Crystal, Space group, Case, Method, Result
ordered In0.5Ga0.5Sb(11-20), "P3m1, #156", film 6.7 angstroms in thickness, PBEsol, conduction band minimum below the vacuum level 4.45 eV
LiOH, "P4/nmm, #129", "two-dimensional structure, number of layers: 1", GLLB-SC, computed band gap 9.68 eV